formula & system & theory & remark & result \\
\hline
bare θ-TaN(0001), ending in Ta & C atom (in CH2O; bonded to H and O, and to 3 Ta of the surface) of reacted HCOOH (split into CH2O (on Ta) and O (on Ta)), coverage 1.12 × 10¹⁴ cm⁻² & r2SCAN+rVV10 & the surface is metastable, as it has a lower form; other products may be lower & bonded C–H distance 1.15 Å; bonded C–O distance 1.45 Å; shortest C–Ta_surf bond distance 2.18 Å; d_max(C–Ta) to the surface 2.28 Å; perpendicular height above the outermost heavy atom of the adsorbate-free substrate 1.4 Å \\
ruthenium (0001) bearing a complete H adlayer in the fcc positions & C atom (in a molecule with no bond to the surface; bonded to 3 H and O; 7.3 Å above the adsorbate-free surface's top heavy atom) of intact adsorbed Hf(OMe)4, coverage 0.99 × 10¹⁴ cm⁻² & r2SCAN+rVV10 & - & bonded C–H distance 1.09 Å; bonded C–O distance 1.39 Å \\
monoclinic ZrO2(-111) hydroxylated to 4.5 bridged OH groups/nm² & C atom (bonded to H and 2 C; one of 4 alike) of intact adsorbed MgCp2, coverage 0.75 × 10¹⁴ cm⁻² & r2SCAN+rVV10 & partly dissociated, with a bond stretched by over 18%; a bond of the surface opens & bonded C–H distance 1.08 Å; d_min(C–C) 1.39 Å; largest bond length d(C–C) 1.43 Å; perpendicular height above the outermost heavy atom of the adsorbate-free substrate 1.6 Å \\
hydroxylated (001) surface of anatase TiO2 with 4.7 terminal OH groups per nm² & C atom (in C8H20N2Ti; bonded to 3 H and C; one of 4 alike) of the adsorbed product of the step O-H* + O-Ti(NEt2)3* → (O)2Ti(NEt2)2* + HNEt2 (earlier: Ti(NEt2)4 binds at O-H and loses NEt2 as HNEt2), coverage 0.78 × 10¹⁴ cm⁻² & r2SCAN+rVV10 & the real surface's full reconstruction is left out; the product may have lower forms & bonded C–H distance 1.09 Å; bonded C–C distance 1.52 Å; perpendicular height above the outermost heavy atom of the adsorbate-free substrate 3.5 Å \\
bare Ir(111) surface & C atom (bonded to H and 2 C) of intact adsorbed Ir(acac)3, coverage 0.63 × 10¹⁴ cm⁻² & r2SCAN+rVV10 & - & bonded C–H distance 1.08 Å; d_min(C–C) 1.39 Å; largest bond length d(C–C) 1.40 Å; perpendicular height above the outermost heavy atom of the adsorbate-free substrate 5.9 Å \\
surface-hydroxylated m-HfO2(-111) (2.3 OH_t and 2.3 OH_br per nm²) & C atom (in C5H5Co; bonded to H, 2 C and Co; one of 5 alike) of the adsorbed product of the step O-H* + CoCp2 → O-Co(C5H5)* + CpH, coverage 0.76 × 10¹⁴ cm⁻² & r2SCAN+rVV10 & the product may have lower forms & bonded C–H distance 1.09 Å; d_min(C–C) 1.42 Å; largest bond length d(C–C) 1.44 Å; bonded C–Co distance 2.08 Å; perpendicular height above the outermost heavy atom of the adsorbate-free substrate 1.1 Å \\
bare wurtzite ZnO(10-10) & C atom (in C2H5; bonded to 3 H and C) of the adsorbed product of the step ZnEt2 → ZnEt* + Et*, coverage 0.75 per nm² & r2SCAN+rVV10 & the product may have lower forms & bonded C–H distance 1.10 Å; bonded C–C distance 1.53 Å; perpendicular height above the outermost heavy atom of the adsorbate-free substrate 2.3 Å \\
(101) face of alpha-cristobalite SiO2 carrying 4.9 hydroxyls per square nanometre as single silanols & C atom (bonded to H, 2 C and Sr; one of 10 alike) of intact adsorbed SrCp2, coverage 0.61 × 10¹⁴ cm⁻² & r2SCAN+rVV10 & - & bonded C–H distance 1.08 Å; d_min(C–C) 1.41 Å; largest bond length d(C–C) 1.42 Å; bonded C–Sr distance 2.84 Å; perpendicular height above the outermost heavy atom of the adsorbate-free substrate 1.6 Å \\